DFT results

Formula	Space group	Functional	Magnetization M [μB per atom]
Sc2SiI2	R-3m, no. 166	HSE06+D3	0.00